When terbium at the germanium position in Ge(SeO₃)₂ in #14 is calculated with r2SCAN with HSE06 band edges, the zero-phonon transition energy for electron capture by the q = 0 defect is 4.50 eV, the relaxation energy for electron capture in charge state 0 is 1.14 eV, the average phonon energy ⟨ħω⟩ for electron trapping at a defect of charge 0 is 60 meV, the classical electron capture barrier ΔEb (initial charge 0) is 2.47 eV, the peak emission energy Eem for electron capture at charge 0 (if radiative) is 3.36 eV and the emission linewidth at 300 K for electron capture by the 0 charge state is 0.68 eV.
When a holmium-on-lithium antisite defect in Li₃HoSb₂ (lithium holmium antimonide) in #164 (site 1a at 0 0 0, in the growth that favours it most) is calculated with r2SCAN with HSE06 band edges (remark: further charges may be stable), the ΔHf (EF = E_VBM + Eg/2) is 0.67 eV.
We ran HSE06 on iodine at the tellurium position in BaSc₂Te₄ (barium scandium telluride) in #62 (site 4c at 0.3 0.25 0.85) and found that its (+/0) donor level above the valence band is 1.02 eV and its donor ionization energy (+/0) is 0.02 eV.
We ran r2SCAN on a dilute Cu dopant in MnB (manganese boride) in #63 (remark: it replaces Mn; with a chemical potential of -0.82 eV for the replaced atom) and found that its solution energy E_sol (elemental solute reference) is 1.01 eV.
When Ca on In's site in CaInF5 in C2/c is calculated with r2SCAN with HSE06 band edges (remark: further charges may be stable), the emission linewidth at 300 K for electron capture by the 0 charge state is 0.84 eV.
When interstitial hydrogen in 8H-SiC (in the growth that favours it most) is calculated with r2SCAN with HSE06 band edges, the ΔHf (EF = E_VBM + Eg/2) is 2.62 eV.
When a vacancy–vacancy defect pair (V_Ge–V_Ge) in zinc-blende Si₀.₅Ge₀.₅ (an ordered alloy) is calculated with HSE06 (remark: v_Ge–v_Ge(-2) can rearrange into a lower defect; a lower state of v_Ge–v_Ge(-2) may be missing; v_Ge(-3) can rearrange into a lower defect), the Eb (EF at the CBM, positive = bound) is 0.96 eV.
When Al on Zn's site in Cs3ZnH5 in I4/mcm (in equilibrium with the phases into which the crystal would decompose) is calculated with r2SCAN with HSE06 band edges (remark: further charges may be stable), the ΔHf (EF = E_VBM + Eg/2) is -0.16 eV.
We ran HSE06 on MgIn₂Se₄ (magnesium indium selenide) in #166 and found that its calculated monolayer bandgap Eg is 1.67 eV.
We ran r2SCAN with HSE06 band edges on N on S's site in zinc-blende ZnS in F-43m (in the growth that favours it most) (remark: further charges may be stable) and found that its ΔHf (EF = E_VBM + Eg/2) is 1.57 eV.
We ran r2SCAN on the (001) surface of Sc2RuInC in P4/mmm (ending in Sc2C over RuIn) and found that its electron work function is 3.7 eV.
When a palmierite-type Sr₃V₂O₈(01-15) slab (O termination above 2 O) is calculated with r2SCAN, the γ_surf is 0.7 J m⁻².
We ran r2SCAN with HSE06 band edges on Na vacancy in NaCaSiO3(OH) in P21 (in the growth that favours it most) (remark: further charges may be stable) and found that its ΔHf (EF = E_VBM + Eg/2) is 0.21 eV.
We ran r2SCAN on a Zr₃AlC₂ MAX phase(10-10) slab (half a plane of ZrAl termination above ZrC) and found that its average surface stress (fxx + fyy)/2 (positive in tension) is 0.1 N/m.
We ran r2SCAN on a BaPtTeO₆(0001) slab in #149 (half a plane of Ba termination above 3 O, from the bulk band edges) and found that its E_vac − E_VBM is 3.3 eV.
We ran HSE06 on a vacancy–carbon defect pair (V_Si–C_Si) in quartz (SiO₂) in #154 (remark: C_Si–v_Si(-4) may not be converged; C_Si–v_Si can rearrange into a lower defect) and found that its M_tot (q = -4) is 0 Bohr magnetons.
We ran DD-RSH-CAM on the sulfur vacancy in La₃MgAlS₇ (lanthanum magnesium aluminum sulfide) in #173 (site 6c at 0.1 0.58 0.27) and found that its (2+/0) transition level above the valence band is 2.50 eV, its (2+/0) transition level below the conduction band is 1.25 eV, its acceptor ionization energy (0/-) is 3.59 eV and its (0/-) acceptor level below the conduction band is 0.16 eV.
When an alpha-MnMoO4-type CrVO₄(110) slab (O termination above O and Cr) is calculated with r2SCAN+U, the shift of the outer O atoms toward the vacuum, relative to the slab midplane is -0.15 Å.
When the (11-1) surface of Ba8Ni6N7 in C2/c (ending in Ni (out of BaNi) over half a plane of Ba, Ba (out of BaNi) and N) is calculated with r2SCAN, the γ_surf is 0.8 J m⁻².
When sodium hopping between interstitial positions in diamond-cubic C (charge state +1) is calculated with RPA+ on r2SCAN's orbitals, the three-dimensional diffusion barrier is 2.11 eV.
When nickel at the niobium position in foordite SnNb₂O₆ is calculated with r2SCAN with HSE06 band edges, the number of singly occupied orbitals in the -2 charge state is 3 and the number of singly occupied orbitals in the -3 charge state is 2.
We ran r2SCAN on carbon hopping between interstitial positions in wurtzite ZnO (charge state +2) and found that its barrier to migration along the (0 0 1) plane is 1.04 eV and its Em (3D, upper bound) is 1.22 eV.
When a random alloy of Mn0.222Pd0.778NiAs in P-62m is calculated with r2SCAN, the heat of formation is -0.3 eV per atom.
We ran r2SCAN+rVV10 on SnI₂ (tin iodide) in #186 and found that its convex hull distance ΔE_hull is 0.0 meV/atom, its cohesive energy is 2.65 eV per atom, its density ρ is 5.07 g cm⁻³ and its DFT+SOC formation energy is -0.503 eV per atom. Experimentally, SnI2 (C2/m) has a cohesive energy of 168 kcal/mol (298 K) and a formation enthalpy of -34 kcal/mol. Experimentally, SnI2 (monoclinic, C2/m) has a density of 5285 kg/m³ (298 K).
We ran r2SCAN with HSE06 band edges on zirconium at the lanthanum position in La₃ONS₂ in #12 (site 4i at 0.39 0 0.05) and found that its donor ionization energy (+/0) is 0.04 eV.
We ran r2SCAN+rVV10 on a (0001) slab of RbTmS₂ (rubidium thulium sulfide) in #166 (half a plane of Rb termination above S, from the bulk band edges) (remark: The ionisation energy lies outside the usual range, so it may be wrong; 4f levels left out) and found that its CBM depth below vacuum is -1.0 eV.
We ran r2SCAN+rVV10 with HSE06 band edges on copper at the magnesium position in MgTe (magnesium telluride) in #216 and found that its zero-phonon transition energy for electron capture by the q = 0 defect is 2.24 eV, its relaxation energy for electron capture in charge state 0 is 0.23 eV, its average phonon energy ⟨ħω⟩ for electron trapping at a defect of charge 0 is 30 meV, its lower-bound Huang-Rhys factor for capture of an electron by the defect with charge 0 is 7.5, its classical electron capture barrier ΔEb (initial charge 0) is 4.52 eV and its peak emission energy Eem for electron capture at charge 0 (if radiative) is 2.02 eV.
When a magnesium-on-cadmium antisite defect in Mg₂CdSeS₂ in #36 (in the growth that favours it most) is calculated with r2SCAN+rVV10 with HSE06 band edges (remark: Its formation energy is below zero at every Fermi level, so either the crystal takes up this defect in bulk, or a competing phase that would limit it isn't listed), the ΔHf (EF = E_VBM + Eg/2) is -0.12 eV.
We ran HSE06 on fluorine at the selenium position in Sc₂Se₃ (scandium selenide) in #70 (site 32h at 0.12 0.37 0.21) (remark: further charges may be stable) and found that its (+/0) donor level above the valence band is 1.44 eV and its donor ionization energy (+/0) is 0.02 eV.
When a random mixed crystal of AgGa(Te₀.₇₅S₀.₂₅)₂ in #122 is calculated with HSE06, the calculated energy gap including spin-orbit interaction is 1.23 eV and the calculated bowing constant of the band gap is 0.84 eV.
We ran r2SCAN+rVV10 on FeNbTe₂ (iron niobium telluride) in #14 and found that its exfoliation energy per unit area is 22.8 meV/Å², its E_exf per atom is 74 meV/atom, its Fermi-level DOS of the isolated layer is 0.24 per eV per atom, its VB–CB overlap (monolayer) is 0.15 eV and its work function of the layer is 4.48 eV.
When the neutral nitrogen vacancy in Y₂(CN₂)₃ in #12 (site 4i at 0.01 0 0.24, N-rich) is calculated with r2SCAN, the unrelaxed defect formation energy is 3.92 eV.